Calculated properties

We ran HSEsol+SOC on Li2SiS3 (Cc) and found that its calculated band gap is 4.13 eV.
We ran hybrid DFT (HSE06) on ScLuO2S (P4mm) (on the lattice of LaScO2S) and found that its calculated band gap is 3.97 eV.
When TiSc4O8 (C2/m) is calculated with DFT (r2SCAN), the calculated band gap is 3.20 eV.
We ran DD-PBE0 on BeNaP (P4/nmm) and found that its calculated band gap is 2.35 eV.
We ran HSE06+D3 on 3R-MoS2 (R3m) and found that its calculated band gap is 1.58 eV.
We ran hybrid DFT (HSE06) on CdRbP (P4/nmm) and found that its calculated band gap is 1.09 eV.
When InAs (I4/m) is calculated with DFT (LDA), the calculated band gap is 0.00 eV. In experiments on InAs (cubic, F-43m), the band gap is 0.36 eV (300 K).
When ordered Mg0.4Hg0.4Zn0.2S (I-4m2) is calculated with DFT (r2SCAN), the calculated band gap is 1.49 eV.